{"formula": "H-terminated Si(111) (one H per surface Si atom)", "case": "etch step (*Si)SiHF2 + H2O(g) → *SiH + SiHF2(OH)(g) (H2O breaking the last Si-Si back bond), 1.15 nm² cell", "xc": "r2SCAN+rVV10", "equilibrium length of the product's new Si-H bond [Å]": 1.50}
{"formula": "α-cristobalite SiO2(101) slab bearing 4.9 single silanols (≡Si-OH) per square nanometer of surface", "case": "band of the O-H stretch of weakly hydrogen-bonded OH bonded to Si (one mode per cell) at the reacting site before the step O-H* + SiH2I2 → O-SiH2I* + HI, 1.6 nm² cell", "xc": "r2SCAN+rVV10", "mean bond length ⟨r⟩ of the stretching bonds [Å]": 0.968, "bond-projected interatomic force constant in Cartesian coordinates [eV/Å²]": 47.1, "HB length (H...O) [Å]": 2.30}
{"formula": "adsorbate-free Mo(110)", "case": "one impact of a neutral 5 eV F atom, incident along the normal, aimed at a point 0.1 Å from the highest Mo atom, on a line that passes 0.10 Å from Mo at the top and 1.47 Å from Mo 2.1 Å below the top, slab at 0 K", "xc": "r2SCAN molecular dynamics", "remark": "not checked against measurements; the total energy wasn't well conserved; one trajectory, not a mean", "final translational energy E_f of scattered F [eV]": 1.86, "kinetic energy of reflected fluorine normalised to its impact energy (E/E_0) [%]": 37.1}
{"formula": "gaseous Hf(SiH3)(OMe)3⁺", "case": "doublet, cation of: trimethoxo(silyl)hafnium", "xc": "ωB97X-D3(BJ)", "q_Hirshfeld(Hf) [e]": 0.93, "Hirshfeld charge on SiH3 [e]": 0.39, "partial charge on each coordinated methoxy group in the Hirshfeld scheme [e]": -0.11, "Hirshfeld spin population on the Hf atom": 0.32, "sum of Hirshfeld atomic spin populations over the silyl ligand": 0.67, "sum of Hirshfeld atomic spin populations within each methoxy group": 0}
{"formula": "TiF4 adsorbed on bare TiN(100)", "case": "coverage 0.86 per nm², intact", "xc": "rev-vdW-DF2", "remark": "the same calculation in r2SCAN+rVV10 missed its lab check", "adsorption energy, negative when adsorption is favourable [eV]": -3.03}
{"formula": "dissociative electron attachment to gas-phase HfOCl yielding Cl⁻ and HfO", "xc": "r2SCAN-D4//ωB97X-D3(BJ)", "remark": "not checked against measurements", "thermodynamic threshold energy at 0 K [eV]": 1.20}
{"formula": "β-silicon nitride", "sg": "P6_3/m, no. 176", "case": "substitutional Ti on the Si site, neutral, 1e20 defects/cm³", "xc": "HSE06 (partly with r2SCAN force constants) + T-matrix and Boltzmann transport", "remark": "the same calculation in r2SCAN missed its lab check; this method makes the pure crystal's conductivity far too high", "⟨τ_ph-def⁻¹⟩ at 2 THz (IFC perturbation only) [ns⁻¹]": 0.47, "⟨τ_ph-def⁻¹⟩ at 3 THz (IFC perturbation only) [ns⁻¹]": 5.5, "⟨τ_ph-def⁻¹⟩ at 4 THz (IFC perturbation only) [ns⁻¹]": 8.8, "⟨τ_ph-def⁻¹⟩ at 6 THz (IFC perturbation only) [ns⁻¹]": 62, "⟨τ_ph-def⁻¹⟩ at 8 THz (IFC perturbation only) [ns⁻¹]": 92, "⟨τ_ph-def⁻¹⟩ at 12 THz (IFC perturbation only) [ns⁻¹]": 73}
{"formula": "wurtzite gallium nitride", "case": "substitutional Ru on the Ga site, net spin 1 μB at charge 0 and 2 μB at charge -1, in a metastable form at charge -1", "xc": "HSE06", "offset ΔQ of the potential energy curve minima for charge states 0 and -1 [amu^½ Å]": 1.41, "maximum displacement of any atom between the q = 0 and q = -1 geometries [Å]": 0.17}
{"formula": "GaAs (gallium arsenide)", "sg": "F-43m, no. 216", "case": "substitutional Si on the As site at the Ga-core 30° Shockley partial, Burgers vector 1/6⟨112⟩, line along ⟨110⟩, glide plane (111), core structure: glide set, with its core atoms paired along the line, one defect per 16.0 Å of line", "xc": "r2SCAN", "remark": "this method missed its lab check in Si; includes the potential of a charged line, which depends on the cell", "segregation energy to the dislocation with E_F at VBM + 0.18 eV, sign chosen so that positive means attraction [eV]": 0.54, "segregation energy to the dislocation with E_F at VBM + 0.88 eV, sign chosen so that positive means attraction [eV]": 0.01}
{"formula": "clean (-111) face of HfO2 in the monoclinic phase", "case": "C atom (in C2H6N; bonded to 3 H and N; one of 2 alike) of the adsorbed product of the step Hf(NMe2)4 → Hf(NMe2)3* + NMe2*, coverage 0.76 per nm²", "xc": "HSE06 ΔSCF on r2SCAN+rVV10 geometries", "remark": "its lab check passed, but had no case like this; the product may have lower forms", "C 1s XPS binding energy referred to the vacuum level of the surface before adsorption and calibrated to a single measured peak [eV]": 289.87}
{"formula": "a 3-layer stack of MoSe2 in AbA BcB CaC stacking", "case": "sites lettered from the bottom, anions in capitals, in an applied vertical field D/ε0, positive upward, atoms held fixed, steps are vacuum above minus below, without the applied field's own drop", "xc": "LDA", "remark": "not checked against measurements", "electrostatic potential step at D/ε_0 = -2 V/nm [mV]": -3524.1, "electrostatic potential step at D/ε_0 = -1 V/nm [mV]": -1831.7, "electrostatic potential step at D/ε_0 = -0.4 V/nm [mV]": -816.1, "electrostatic potential step at D/ε_0 = 0 V/nm [mV]": -138.9, "electrostatic potential step at D/ε_0 = 0.4 V/nm [mV]": 538.2, "electrostatic potential step at D/ε_0 = 1 V/nm [mV]": 1553.8}
{"formula": "hydroxylated anatase TiO2(001), with 4.7 terminal OH per nm²", "case": "reaction O-H* + AlMe3 → O-AlMe2* + CH4 (first ligand exchange), 1.28 nm² cell", "xc": "transition-state theory on r2SCAN+rVV10", "remark": "this method missed its lab check on barriers", "log k (base 10, s⁻¹) referenced to the adsorbed state, T = 100 °C": 9.2, "log k (base 10, s⁻¹) referenced to the adsorbed state, T = 200 °C": 9.9, "log k (base 10, s⁻¹) referenced to the adsorbed state, T = 300 °C": 10.4, "log k (base 10, s⁻¹) referenced to the adsorbed state, T = 400 °C": 10.7}
{"formula": "InGaZnO4 (IGZO)", "sg": "P2/m, no. 10", "case": "substitutional Li on the Zn site next to H at an interstitial site, Ga and Zn ordered in rows, charge 0, atom: O with 2 Ga at 1.87 Å, 1 Li at 1.90 Å and 1 Zn at 2.29 Å, 1.9 Å from the defect", "xc": "r2SCAN", "ground-state q_Bader(O) [e]": -1.33, "O Bader charge variation ΔQ with respect to the perfect lattice [e]": -0.03}
{"formula": "hydroxylated m-ZrO2(-111), bridging OH coverage 4.5 nm⁻²", "case": "reaction C4H9O2* + H2 → C4H10O2 + H* at a full inhibitor layer of butanal (bound by butanal + H* → C4H9O*; 3.0 per nm²), 1.33 nm² cell", "xc": "r2SCAN+rVV10", "remark": "the reference surface relaxed to a lower form", "final-state (FS) bond length of the new H–Zr bond [Å]": 2.00}
{"formula": "Si(001) surface with a 2×1 surface unit cell and H termination", "case": "reaction AsH3(g) + H* → AsH2* + H2(g) (exchange with a surface group; the two bonds swap partners) at a surface Ge atom next to Ge, 2.36 nm² cell", "xc": "transition-state theory on ωB97M-V//r2SCAN+rVV10 with a CCSD(T) cluster correction", "remark": "not checked against measurements", "decadic logarithm of the rate per available site in 1/s, from the gas phase over the barrier, at 1 Torr and 400 °C": -12.4, "decadic logarithm of the rate per available site in 1/s, from the gas phase over the barrier, at 1 Torr and 600 °C": -8.7, "decadic logarithm of the rate per available site in 1/s, from the gas phase over the barrier, at 1 Torr and 800 °C": -6.4, "decadic logarithm of the rate per available site in 1/s, from the gas phase over the barrier, at 1 Torr and 1000 °C": -4.8, "log k (base 10, s⁻¹) referenced to the adsorbed state, T = 400 °C": -4.5}
{"formula": "gas-phase reaction GeH3Ph → GeH2 + C6H6", "xc": "r2SCAN-D4//PBE0-D3(BJ)", "remark": "not checked against measurements", "single-step enthalpy barrier at 298 K [kJ/mol]": 213.6}
{"formula": "4H-silicon carbide", "sg": "P6_3mc, no. 186", "case": "substitutional Hf on the C site, 4H polytype, hexagonal (h) C site, neutral, Hf relaxed off the site, like an interstitial beside a vacancy", "xc": "r2SCAN", "Hf off-site displacement Δr [Å]": 1.07}
{"formula": "the first transition state in the aqueous cleavage of the Si-N bond of Si(OH)3-NHSiH3 (a cluster model of silicon nitride) by H3PO4", "case": "3 further explicit waters, etchant at 1 mol/L, associative path; at this point: Si-O forms", "xc": "ωB97M-V/SMD//B3LYP-D4", "Wiberg bond order (WBO) of the silicon–nitrogen bond to the leaving group": 0.55, "central Si atomic charge (IAO) [e]": 1.90, "IAO charge on the leaving N [e]": -0.94, "Si-O WBO (bond being formed)": 0.07}
{"formula": "amorphous 2:1:1 indium-gallium-zinc oxide", "case": "O atom (bonded to 3 In; 3.97 Å from the defect) at an O vacancy holding one H (charge -1; as H on metal; the missing O was bonded to 1 In, 1 Ga and 2 Zn; nearest metals In at 1.8 Å, Zn at 2.0 Å, Zn at 2.3 Å, Ga at 2.7 Å and Ga at 3.5 Å)", "xc": "LAK on r2SCAN geometries", "remark": "such values missed their lab check; a learned potential made the glass; it may ionize in a larger cell; metals trap two of the electrons, and in HSE06 such forms are almost never as stable as charge +1", "C_Q (e²qQ/h) of ¹⁷O [MHz]": 4.56}
{"formula": "amorphous 4:1:1 indium-gallium-zinc oxide", "case": "In atom (bonded to 6 O; 2.74 Å from the defect) at interstitial H (charge +1; as a hydroxyl; nearest metals Zn at 2.2 Å, Zn at 2.3 Å, In at 2.7 Å, In at 2.7 Å and In at 2.8 Å)", "xc": "HSE06 on r2SCAN geometries", "remark": "such values missed their lab check, which had only other elements; a learned potential made the glass; includes a lasting rearrangement of the glass", "QCC C_Q for In-115 [MHz]": -208}
{"formula": "initially bare Ru(0001), after adsorbing 23.8 F per nm²", "case": "0.76 nm² cell", "xc": "r2SCAN+rVV10", "remark": "a rebuilt layer, which a real surface needn't reach; from a provisional projection", "mean ICOHP per F–Ru bond, added F with 2 Ru neighbours [eV]": -2.36, "mean F-Ru bond order (ICOBI) for added F bonded to 2 Ru": 0.27}
{"formula": "amorphous In2O3 (a-In2O3)", "case": "O atom (bonded to 4 In; 3.91 Å from the defect) at interstitial H (charge +1; as a hydroxyl; nearest metals In at 2.6 Å, In at 2.6 Å, In at 2.9 Å, In at 3.0 Å and In at 3.2 Å)", "xc": "r2SCAN", "remark": "not checked against measurements; a learned potential made the glass; without the cell's charged background, about 0.2 eV higher per unit of positive charge; with the core hole its sign may differ", "O 1s binding energy shift without final-state effects, relative to the O average in the defect-free film [eV]": 0.28, "defect-induced initial-state shift in the O 1s binding energy of the same atom [eV]": 0.06}
{"formula": "the aqueous cleavage of the Ge-Ge bond of GeH(GeH3)(OH)-GeH3 (a cluster model of germanium) by HF2⁻", "case": "3 further explicit waters, etchant at 1 mol/L, direct path with no adduct", "xc": "r2SCAN-D4/SMD//B3LYP-D4", "remark": "this method missed its lab check; ωB97M-V's barriers for Ge and SiGe are far above those from measured etch rates", "overall free-energy barrier ΔG‡ (25 °C, largest climb from the reactants or any earlier minimum) [kJ/mol]": 111.8, "log10 of the Eyring rate constant per bond (s⁻¹) at 25 °C and 1 M etchant": -6.8}
{"formula": "Mn–Au pair (neutral atoms, isolated)", "case": "lowest electronic state found, the interaction energy over the bare nuclei's repulsion", "xc": "scalar-relativistic r2SCAN", "remark": "not checked against measurements", "screening function at an interatomic distance of 1.3 Å": 0.00189, "screening function at an interatomic distance of 1.4 Å": 0.00130, "screening function at an interatomic distance of 1.5 Å": 0.000877, "screening function at an interatomic distance of 1.6 Å": 0.000550, "screening function at an interatomic distance of 1.8 Å": 0.000131, "screening function at an interatomic distance of 2 Å": -8.26e-05}
{"formula": "a-Al2O3 (7.2 OH/nm²)", "case": "reaction O-H* + AlMe2(OiPr) → O-AlMe2* + iPrOH (AlMe2(OiPr) = isopropoxodimethylaluminium) at a full inhibitor layer of acetylacetone (enol) (bound by Hacac + OH* → C5H7O2* + H2O; 3.6 per nm²), less one molecule per cell,, 1.11 nm² cell, gas at 10 Pa", "xc": "transition-state theory on rev-vdW-DF2//r2SCAN+rVV10", "remark": "not checked against measurements; from a constrained structure, not a true saddle; one patch of a glass that a learned potential made; the slab has a lower form; with estimated vibrations", "Arrhenius activation energy at 250 °C, relative to the adsorbed state [eV]": 0.44, "common logarithm of the forward reaction rate coefficient (per second, from the adsorbed state) at 250 °C": 9.7, "log10 of the reaction probability at 250 °C": -1.9}
{"formula": "elementary step MoN(CO)* → MoN* + CO* on the Mo/N termination of β-Mo2N(001)", "xc": "rev-vdW-DF2", "remark": "the saddle is mainly another motion than the bond's breaking", "Mo-C bond length in the transition state (breaking bond) [Å]": 3.27, "imaginary frequency of the transition state (magnitude, rigid slab) [1/cm]": 73, "net atomic Bader charges summed over the adsorbate in the transition state [e]": -1.02, "change in forward activation energy on including zero-point energy [eV]": -0.01}
{"formula": "RhSi (rhodium silicide)", "sg": "P2_13, no. 198", "case": "suspended 1.16 nm diameter [110]-oriented nanowire, 54 atoms per repeat, as Rh27Si27", "xc": "RPBE on rescaled r2SCAN geometries", "remark": "this method missed its lab check on elements' work functions", "WF [eV]": 4.60}
{"formula": "the gas-phase dissociative ionization e⁻ + Pt(CO)2(PF3) → Pt(CO)(PF3) + CO⁺ + 2 e⁻", "xc": "B2GP-PLYP-D3(BJ)//ωB97X-D3(BJ)", "remark": "not checked against measurements", "thermodynamic threshold energy at 0 K [eV]": 15.19}
{"formula": "Si–N bond rupture upon HF attack on the silicon nitride model compound SiF3-NHSiH3 in aqueous media", "case": "3 further explicit waters, etchant at 1 mol/L, associative path", "xc": "PBE0-D3(BJ)/SMD//B3LYP-D4", "remark": "this method missed its lab check; the change with temperature is unreliable; ωB97M-V's Si-N barriers are far below those from measured etch rates", "log10 of the Eyring rate constant per bond (s⁻¹) at 80 °C and 1 M etchant": 6.4}
{"formula": "van der Waals stack of 4 MoS2 monolayers arranged as AbA/BcB/AbA/BcB", "case": "sites lettered from the bottom, anions in capitals", "xc": "r2SCAN+rVV10", "remark": "not checked against measurements", "areal binding energy per interlayer interface [meV/Å^2]": 22.05}
{"formula": "amorphous 5:1:6 indium-gallium-zinc oxide", "case": "Zn atom (bonded to 4 O; 2.33 Å from the defect) at interstitial H (charge -1; as a hydroxyl; nearest metals Zn at 2.3 Å, In at 2.6 Å, In at 2.8 Å, Zn at 2.9 Å and In at 2.9 Å)", "xc": "LAK on r2SCAN geometries", "remark": "such values missed their lab check; a learned potential made the glass; it may ionize in a larger cell; metals trap two of the electrons, and in HSE06 such forms are almost never as stable as charge +1", "⁶⁷Zn quadrupolar coupling constant C_Q [MHz]": -16.9}
{"formula": "dissociation step CHNH2(a) → NH2(a) + CH(a) on the Si-terminated (10-11) slab of hexagonal MoSi2", "xc": "RPBE//rev-vdW-DF2", "remark": "not checked against measurements", "ΔE_rxn (species adsorbed separately) [eV]": -1.02}